Ti2Nb3Ru5, slab cut parallel to the (100) plane, about 13 Å thick ({211} on the underlying cubic axes); r2SCAN; work function φ 4.11 eV
Ca4Sb2N in I4/mmm, (100) surface, 4.7 Å film; r2SCAN; work function φ 3.96 eV
BaSrPt in F-43m, (110)-oriented surface, 15.8 Å film; r2SCAN; work function φ 2.36 eV
Hf4NbC2N3 in I4mm, (110)-oriented surface, 6.8 Å film; PBEsol; work function φ 2.68 eV
WGeAs in C2/m, (010)-oriented surface, 6.5 Å film; r2SCAN; work function φ 4.90 eV
IrAgGe2 in Pmn21, (100)-oriented surface, 5.5 Å film; optB88-vdW; work function φ 4.41 eV
Y5GeTe4, slab cut parallel to the (001) plane, about 9 Å thick, with Lu for the outermost Y; TASK; work function φ 2.31 eV
HfPdGa2 in Pnma, (100)-oriented surface, 6.5 Å film; r2SCAN; work function φ 4.41 eV
VTaC2, (100) film, about 13 Å thick, with W for the outermost V; HSEsol; work function φ 4.09 eV
BaRhCu2 in R-3m, (11-20)-oriented surface, 8.5 Å film; r2SCAN; work function φ 3.21 eV
Ta5Mo in Cmmm, (010)-oriented surface, 13.8 Å film; PBEsol; work function φ 4.87 eV
TiNb4C4 in I4/m, (001)-oriented surface, 4.4 Å film; LDA (remark: doubtful); work function φ 3.76 eV